Calculated properties

PBE0-D3(BJ) gives the gas-phase reaction Ag(OMe) → Ag + OMe an Ag-O bond distance to the departing ligand in the reactant complex of 2.019 Å, a total WMBO to the leaving ligand of 0.66, a relaxed force constant of the bond that breaks of 203 N/m, a q_Bader(leaving ligand) in the reactant of -0.56 e and an electronic bond dissociation energy without fragment relaxation of 161 kJ mol⁻¹.